Computed values

Crystal, Symmetry, System, Method, Result, expt.
bcc Fe(001), -, 9.9 Å slab, DFT (PBE), mean nearest-neighbour distance 2.452 Å; slab thickness d between the centres of the outermost atoms 8.553 Å; shortest interatomic distance d_min 2.443 Å, -
TiSi(010), Cmmm, 10.3 Å slab, DFT (PBEsol), average DOS within approximately ±0.2 eV of the Fermi level 0.729 states/eV per atom, -
Cu8Ag6PtNi, Pm, -, EAM (force field), G_H 33.78 GPa; modulus of elasticity (Hill average) 92.36 GPa; maximum zone-centre vibrational frequency of the computational cell 258.5 cm⁻¹; ΔH_mix relative to PtAg3Cu4 (R3m) and NiAg3Cu4 (R3m) 1.859 meV atom⁻¹, -
LaCI, C2/m, "sheet, 2 layers thick", PBE+D3(BJ), cleaving energy 0.24 J m⁻², -
rutile VO2, P42/mnm, -, DFT (PBE), formation energy from the elements -2.37 eV/atom, formation enthalpy -713 kJ/mol (tetragonal)
Pb3SnPdFe, C2, -, DFT (PBE), computed band gap 0.00 eV, -
Hf2Pd, -, "(100) film, about 8 Å thick", DFT (PBEsol), unit-cell edge length a 3.259 Å; lattice parameter b 10.63 Å; mean nearest-neighbour distance 2.777 Å; separation of the outermost nuclei along the surface normal 6.304 Å, -
ordered BiSbSe0.5Te2.5, -, "Sn replacing Sb (Sn(Sb)) (next to 1 Se and 5 Te) in a sheet, 1 out of 4", DFT (PBEsol), unit-cell edge length a 4.233 Å; lattice parameter b 7.364 Å; separation of the outermost nuclei along the surface normal 7.462 Å; average distance from the impurity site to the 6 nearest atoms 3.029 Å; relative change in area per atom -0.089 %, -